Calculated properties

TaSi2 (space group P6222), Ti migration by the vacancy mechanism, on Ta's site, paired with a vacancy of Ta, rich limits set by the pure elements or spontaneous vacancies, ignoring other compounds / optB86b-vdW on r2SCAN geometries (remark: the same calculation in r2SCAN missed its lab check; an upper bound; diffusion in real samples may be far faster) / Q with thermal equilibrium vacancies (Ta-rich limit) 8.46 eV / Q with thermal equilibrium vacancies (Si-rich limit) 7.10 eV
the gas-phase dissociation AlMe(NEtMe) → Al(NEtMe) + CH3 / CCSD(T)//ωB97X-D3(BJ) (remark: not checked against measurements) / dissociation energy at 0 K 1.64 eV
β-Ga2O3 (space group C2/m), Be on Ga's site, in its lowest form at each charge / r2SCAN (remark: the supercell may bias an open shell's anisotropy; not checked against measurements) / lowest eigenvalue of the elastic dipole tensor in charge state 0 (positive for lattice expansion) -9.5 eV / second-largest principal component of the elastic dipole tensor for charge state 0 (positive if the defect expands the lattice) -7.9 eV / highest principal component of the elastic dipole tensor, P_max (charge state 0, positive for expansion of the host) -6.5 eV
tungsten substituting for gallium together with added hydrogen near the amorphous HfO2/amorphous InGa3Zn2O8 interface, a-InGa3Zn2O8 side of interface 1, d = 5.8 Å / TASK (remark: one site in one model; shallow levels aren't counted; includes a wider rearrangement of the stack) / lowest-formation-energy charge state with the Fermi level at the valence band edge of amorphous InGa3Zn2O8 4 e / charge state of lowest formation energy at the conduction band minimum of amorphous InGa3Zn2O8 3 e
Zr3Cu4Ge2 (space group No. 189), cell and coordinates from the r²SCAN meta-GGA / LAK + Boltzmann transport with a constant mean free path (remark: not checked against measurements) / transverse orbital magnetoresistance Δρ/ρ at Bλ = 100 T nm (averaged over three axes) 2.3 % / transverse orbital magnetoresistance Δρ/ρ at Bλ = 1000 T nm (averaged over three axes) 73 % / longitudinal orbital magnetoresistance Δρ/ρ at Bℓ = 100 T nm, averaged over three axes 0.81 % / longitudinal orbital magnetoresistance Δρ/ρ at Bℓ = 1000 T nm, averaged over three axes 11 %
gaseous ReF5 / ωB97M-V//PBE0-D3(BJ) / ground-state spin multiplicity 3
N-adsorbed Ru(0001) (θ = 1.3 N/nm², initially adsorbate-free surface), 0.76 nm² surface cell / r2SCAN+rVV10 (remark: from a provisional projection) / average back-bond ICOHP to Ru before surface modification (bonds that stay intact, surface Ru that receives 1 added N) -1.57 eV / final-state average ICOHP of the unbroken back bonds to Ru of surface Ru atoms having 1 added N neighbors -1.34 eV
C2H6 adsorbate on the Al/Ir-terminated IrAl(110) facet / rev-vdW-DF2 (remark: this method missed its lab check) / adsorption energy (negative values indicate binding) -0.22 eV / formation energy relative to CH4(g) and H2(g) 0.49 eV
SiH4 on Ni(111) / rev-vdW-DF2 (remark: this method missed its lab check on binding energies; some starts fell apart, so it may be short-lived) / harmonic ΔG_ads at 200 °C, 10 Pa -0.87 eV / harmonic ΔG_ads at 300 °C, 10 Pa -0.66 eV / harmonic ΔG_ads at 400 °C, 10 Pa -0.45 eV
α-cristobalite SiO2 (101) with a trimethylsiloxy grafting density of 2.4 nm⁻² and a surface OH density of 2.4 nm⁻², C atom (in C4F6; bonded to 2 F and C) of reacted hexafluorobutadiene (turned into C5H3F6 (with CH3 from the slab, on Si)), surface coverage 0.61 nm⁻² / r2SCAN on r2SCAN+rVV10 geometries (remark: one of several forms of this termination; other products may be lower) / atoms-in-molecules (AIM) charge on C in the ground state 1.07 e / Bader charge of C with the core hole (hole charge included) 0.27 e / extra electrons in the adsorbate's Bader volumes with the core hole relative to the ground state (overestimate of charge transfer) 0.21
gaseous PtOCl2, name: dichlorooxoplatinum / CCSD(T)//ωB97X-D3(BJ) (remark: not checked against measurements; a ground state's spin is unsure) / first adiabatic ionization energy 9.78 eV / vertical electron affinity EA_v 3.59 eV / EA_adiab 3.84 eV
amorphous 1:1:4 indium-gallium-zinc oxide, Zn atom (neighbours O at 1.87, 1.97 and 1.97 Å; H at 1.68 Å; nearest metal In at 2.66 Å; 1.68 Å from the defect) at interstitial H (charge -1; as H on metal; nearest metals Zn at 1.7 Å, In at 1.8 Å, Zn at 2.6 Å, Ga at 3.2 Å and Zn at 3.2 Å) / r2SCAN (remark: not checked against measurements; a learned potential made the glass; usually not the lowest form at this charge; without the cell's charged background, about 0.2 eV higher per unit of positive charge; with the core hole its sign may differ) / Zn 1s binding energy shift in the initial-state approximation, relative to the Zn mean in the pristine film 0.36 eV / ΔEB(Zn 1s, initial state) with respect to the same site in the defect-free cell 0.37 eV
amorphous 4:1:1 indium-gallium-zinc oxide, In atom (bonded to 6 O at 2.06 to 2.43 Å) (the lower in coupling of 2 such), defect-free, melt-quenched sample 3 / HSE06 on r2SCAN geometries (remark: such values missed their lab check, which had only other elements; a learned potential made the glass) / C_Q(¹¹⁵In) -267 MHz
metathesis reaction Si(CH3)4 + AlCl3 → SiCl(CH3)3 + Al(CH3)Cl2 in the gas phase / ωB97M-V//ωB97X-D3(BJ) (remark: not checked against measurements) / molar reaction enthalpy ΔrH at T = 298 K 23.2 kJ mol⁻¹ / ΔGr at 1 bar and 100 °C 11.9 kJ mol⁻¹ / ΔGr at 1 bar and 200 °C 9.2 kJ mol⁻¹ / ΔGr at 1 bar and 300 °C 6.6 kJ mol⁻¹ / ΔGr at 1 bar and 400 °C 4.0 kJ mol⁻¹
amorphous gallium-zinc oxide (5:1 Ga:Zn), O atom (bonded to 3 Ga; 2.81 Å from the defect) at interstitial H (charge -1; as H on metal; nearest metals Ga at 1.5 Å, Ga at 1.8 Å, Ga at 3.0 Å, Ga at 3.1 Å and Ga at 3.2 Å) / r2SCAN (remark: not checked against measurements; a learned potential made the glass; usually not the lowest form at this charge; without the cell's charged background, about 0.2 eV higher per unit of positive charge; with the core hole its sign may differ) / O 1s binding energy shift in the initial-state approximation, relative to the O mean in the pristine film -0.25 eV / ΔEB(O 1s, initial state) with respect to the same site in the defect-free cell 0.02 eV
amorphous W2N with one W atom replaced by Ag, averaged over sites / RPBE on r2SCAN geometries (remark: not checked against measurements; a learned potential made the glass) / substitution energy with bulk Ag and bulk W as reference states 1.40 eV
O vacancy next to 2 substitutional N on 2 neighboring O sites, near the interface of amorphous HfO2 on amorphous In3GaZn2O8, a-HfO2 side of interface 1, d = 0.1 Å / r2SCAN (remark: one site in one model; the glass itself may hold the carrier; the defect moves or rebonds away from this site; includes a wider rearrangement of the stack; the same calculation in HSE06 missed its lab check) / thermodynamic transition level ε(+3/0) relative to the valence band maximum of amorphous In3GaZn2O8 0.89 eV
amorphous 3:1:2 indium-gallium-zinc oxide, O atom (bonded to 3 In; 2.55 Å from the defect) at an O vacancy (charge +2; the missing O was bonded to 3 In; nearest metals In at 2.1 Å, In at 2.2 Å, In at 2.6 Å, In at 2.7 Å and Zn at 3.6 Å) / LAK on r2SCAN geometries (remark: such values missed their lab check; a learned potential made the glass) / NQCC C_Q for ¹⁷O 5.49 MHz
tetragonal (P42/nmc) HfO2 with Si on 6.25% of the cation sites, clamped to the polar phase's (001) plane at +2% biaxial strain, in its own lowest orientation, one quasi-random Hf30Si2O64 cell / r2SCAN+rVV10 (remark: the tetragonal cell is distorted, and is tetragonal only on average) / Si effective coordination number 4.0 / average bond length of Si 1.673 angstrom / Hf effective coordination number 6.2 / average bond length of Hf 2.119 angstrom / O effective coordination number 2.9 / average bond length of O 2.065 angstrom
Rh(CH2CHCH2)(CO)2 on Rh(111) / optB88-vdW//rev-vdW-DF2 (remark: the same calculation in rev-vdW-DF2 missed its lab check) / adsorption energy (negative values indicate binding) -3.25 eV / ΔEf [Rh(s), CH4(g), H2O(g), H2(g) reference] 4.19 eV
Al-terminated L12 Al3Sc(100) roughened by a half-monolayer strip of its own atoms between two straight steps, terrace width of about 12.3 Å, 100 Å² surface unit cell / r2SCAN (remark: not checked against measurements) / share of surface-reflected electrons that conserve k∥ 0.35 / fraction of electrons reflected into a different band 0.22
dissociative electron attachment to gas-phase C2F5COF producing C2F5⁻ and FCO, parent molecule: pentafluoropropionyl fluoride / B2GP-PLYP-D3(BJ)//ωB97X-D3(BJ) (remark: not checked against measurements) / thermodynamic threshold (T = 0 K) 1.78 eV
third transition state in the aqueous cleavage of the Si-Ge bond of Si(GeH3)(OH)2-GeH3 (a cluster model of SiGe) by HF with H3O⁺, 3 further explicit waters, etchant at 1 mol/L, its parts already together, associative path; at this point: 2 H transfers / B3LYP-D4/C-PCM / Si-Ge bond distance (bond to the leaving group) 4.139 angstrom / magnitude of the imaginary vibrational frequency 756 cm^-1
CH3CH(CH3)OH* → CH3CH(CH3)O* + H* on Ir(111) precovered with 11.6 F/nm², surface cell area 1.03 nm² / rev-vdW-DF2 (remark: this method missed its lab check on clean surfaces' barriers) / energy barrier for the surface reaction from the adsorbed initial state 1.39 eV / ΔEa,app (covered − clean), with gas-phase reference states -0.74 eV
HF adsorbed on bare amorphous HfO2, coverage 0.84 per nm², intact / r2SCAN+rVV10 (remark: not checked against measurements; one small patch, and a learned potential made the glass; at best metastable, as a reacted form is lower in r2SCAN+rVV10) / E_ads (negative for stable adsorption) -0.85 eV
gaseous IrBr4, name: iridium tetrabromide / ωB97X-D3(BJ) (remark: a ground state's spin is unsure) / zero-point vibrational energy 0.083 eV / maximum harmonic wavenumber ν̃_max 311 cm^-1
Ti atom adsorbed on the surface of a freestanding 1T-ZrS2 monolayer / HSE06 (remark: a further charge may be stable) / lowest-energy charge state for a mid-gap Fermi level 2 e / upper limit of the stable charge-state range 2 e / stable charge state, min. -1 e
a-C:H with 36 at.% H (modeled as C96H54), one Ar atom / PBE0-D3(BJ) on r2SCAN+rVV10 geometries (remark: not checked against measurements; the glass is a bond-switching model) / permeation energy barrier ΔE_perm (top of the easiest pathway through the glass, with the free gas as zero), median value for 5 cells 2.07 eV / median Ea for diffusion (highest transition state on the easiest route through the glass vs. the most stable site, n = 5 cells) 1.97 eV
amorphous Al2O3 film surface carrying 7.2 fluorine atoms per nm², reaction Al* + F* + H(Me2amd)(g) → Al(Me2amd)* + HF(g) (Me2amd = N,N'-dimethylacetamidinate) at a top Al atom (originally bonded to 2 O and 2 F), 1.11 nm² surface cell / HSE06-D3(BJ)//r2SCAN+rVV10 (remark: not checked against measurements; one patch of a glass that a learned potential made; the surface is metastable, as it has a lower form) / reaction energy of the ligand's uptake -0.41 eV
metathesis reaction ReF6 + Si2H6 → ReHF5 + SiH3SiH2F in the gas phase / transition-state theory with Eckart tunneling on PBE0-D3(BJ)//ωB97X-D3(BJ) (remark: not checked against measurements; strong spin-orbit coupling is left out) / log₁₀ of the rate coefficient in cm³ molecule⁻¹ s⁻¹ at 100 °C in the high-pressure limit -25.0 / log₁₀ of the rate coefficient in cm³ molecule⁻¹ s⁻¹ at 200 °C in the high-pressure limit -22.7 / log₁₀ of the rate coefficient in cm³ molecule⁻¹ s⁻¹ at 300 °C in the high-pressure limit -21.2 / log₁₀ of the rate coefficient in cm³ molecule⁻¹ s⁻¹ at 400 °C in the high-pressure limit -20.1
[Al(C10H12N2O8)]⁻ dissolved in water, distorted octahedral, singlet, ligand bound by 2 amine N and 4 carboxyl O; ligand, in any protonation state: ethylenediaminetetraacetate / ωB97M-V/SMD//B3LYP-D4 with no outer waters / lowest Wiberg bond index (WBI) among the Al–carboxyl O bonds 0.41 / largest aluminum–carboxyl oxygen Wiberg bond order 0.44 / Al–ligand Wiberg bond order (amine N donor) 0.29
Mo (space group No. 229), free-standing [110] NW (diameter 1.04 nm), longitudinal transport at 300 K, 24 atoms per period / r2SCAN (remark: not checked against measurements; magnetic here, unlike the bulk, perhaps spuriously) / ballistic conductance Gb 7.45 G₀ / ballistic conductance normalised to cross-sectional area 0.683 ×10¹⁵ S/m² / (G_bal/A)/(G_bal/A)_bulk 0.594 / conductivity relative to bulk at the same constant relaxation time 0.262 / G↑/(G↑ + G↓) in the ballistic limit (↑ = majority spin) 52 %